DFT results

Formula	Space group	Case	Theory	Remark	Formation energy per atom [eV/atom]	observed
trigonal C8GeSi7	P3m1	-	r2SCAN meta-GGA	-	-0.3	-
monoclinic MgTe4Zn3	Cm	-	GGA-PBE	-	-0.6	-
ZrTaTi2Si4	Cmmm	-	PET-OMat-S (machine-learned potential)	-	-0.5	-
monoclinic AsIn4P3	Pm	-	MS2	doubtful: it includes the strain energy of another functional's geometry	-0.2	-
cubic AgAu2Bi	F-43m	-	SevenNet-0 (machine-learned potential)	-	0.1	-
tetragonal LaNaO6Zr2	P4/mmm	-	GGA-PBE	doubtful: it includes the strain energy of another functional's geometry	-3.2	-
rhombohedral S4SeZn5	R3m	-	r2SCAN meta-GGA	doubtful: it includes the strain energy of another functional's geometry	-0.9	-
rhombohedral CoFe	R-3m	-	DFT-LDA	doubtful	0.0	-
NaCl-type CdS	-	rock-salt (B1) input geometry	PBE+D4	-	-0.6	CdS (ZnS type): formation enthalpy -162 kJ/mol
cubic GeMnNiRh	F-43m	-	GGA-PBE	-	-0.3	-
orthorhombic Al8Ni3Ti	C222	-	PET-OMat-S (machine-learned potential)	-	-0.3	-
SnSiO4	P63mc	-	DFT-LDA	doubtful: it includes the strain energy of another functional's geometry	-2.2	-
rhombohedral Hg4InSr2Tl	R-3m	-	r2SCAN meta-GGA	doubtful: it includes the strain energy of another functional's geometry	-0.4	-
tetragonal CoNiPt2	I-4m2	-	WC	doubtful: it includes the strain energy of another functional's geometry	0.0	-
tetragonal CuInSi	I4mm	-	GGA-PBE	doubtful: it includes the strain energy of another functional's geometry	0.3	-
Li2MnV2O7	Cmcm	-	PBE+U	-	-2.3	-
rhombohedral InN2Y	R-3m	-	DFT-LDA	-	-1.1	-
orthorhombic AlLuO7Zr2	Imma	-	GGA-PBEsol	-	-3.0	-
trigonal Ge2S3Se	P3m1	-	PET-MAD-S 1.6 (machine-learned potential)	doubtful: it includes the strain energy of another functional's geometry	-0.2	-
AlB2-type B2Y	-	-	WC	-	-0.6	-
rock-salt SZr	Fm-3m	-	GGA-PBEsol	-	-1.5	-
Ga3Al5N8	Cm	-	GGA-PBE	doubtful: it includes the strain energy of another functional's geometry	-1.2	-
LaSc2BO6	R32	-	SevenNet-l3i5 (machine-learned potential)	-	-3.0	-
tetragonal CNNbZr	P4/mmm	-	GGA-PBE	doubtful: it includes the strain energy of another functional's geometry	-1.0	-